Simulation summary

When Ge1 La1 Rh1 Si2 [I4mm, #107] is calculated with DFT-r2SCAN, the second-order elastic constant C11 is 197 GPa, the second-order elastic constant C12 is 71.6 GPa, the second-order elastic constant C13 is 74.7 GPa, the second-order elastic constant C33 is 203 GPa, the second-order elastic constant C44 is 59.5 GPa and the second-order elastic constant C66 is 57.9 GPa.
When hafnium titanium telluride (HfTi2Te4) [C2/m, #12] is calculated with r2SCAN+rVV10, the plasma frequency is 1.75 eV, the root-mean-square Fermi velocity is 2.78 ×10⁵ m/s, the ρ0λ product is 46.6 ×10⁻¹⁶ Ω m², the ħω_p,min is 1.30 eV, the maximum plasma frequency is 2.20 eV and the ρ × λ (best axis) is 27.4 ×10⁻¹⁶ Ω m².
We ran DFT-r2SCAN on Pd2CuAgAu4 [P4/mmm] and found that its optical reflectivity R at 450 nm is 50 %, its optical reflectivity R at 550 nm is 55 %, its optical reflectivity R at 633 nm is 60 % and its optical reflectivity R at 650 nm is 60 %.
When Ca1 Ge2 Mg1 O6 [C2/c, #15] is calculated with GW (G0W0@r2SCAN), the theoretical minimum vertical gap between the valence and conduction bands is 6.44 eV, the quasiparticle weight at the valence band maximum is 0.78, the quasiparticle residue at the bottom of the conduction band is 0.85, the theoretical Eg^SOC is 6.31 eV and the theoretical direct gap Eg,dir with spin-orbit coupling included is 6.44 eV.
We ran DFT-r2SCAN on the Y-Ag-Au compound Y2Ag2Au [I4/mmm, #139] and found that its theoretical Eg^SOC is 0.00 eV.
We ran r2SCAN+rVV10 on Br4 Cs1 O1 U1 [C2/m, #12] and found that its electric field gradient (EFG) Vzz at cesium nuclei is 6.30 ×10²¹ V/m², its EFG asymmetry parameter η at the Cs site is 0.69, its abs(CQ) for Cs is 0.523 MHz, its highest ν_NQR(Cs) is 0.106 MHz, its electric field gradient (EFG) Vzz at oxygen nuclei is 2.47 ×10²¹ V/m² and its EFG asymmetry parameter η at the O site is 0.15.
We ran DFT-r2SCAN on ScCo2B4 [Immm] and found that its plasma frequency is 2.75 eV, its root-mean-square Fermi velocity is 2.72 ×10⁵ m/s, its ρ0λ product is 18.8 ×10⁻¹⁶ Ω m², its ħω_p,min is 1.58 eV, its maximum plasma frequency is 3.78 eV and its ρ × λ (best axis) is 10.0 ×10⁻¹⁶ Ω m².
When the V-W compound VW7 [P4/mmm, #123] is calculated with DFT-r2SCAN, the 3d-projected electron count per V site in the occupied bands is 3.9, the EF-referenced center of mass of the occupied V 3d partial DOS is -1.97 eV, the 5d-projected electron count per W site in the occupied bands is 4.9 and the EF-referenced center of mass of the occupied W 5d partial DOS is -3.00 eV.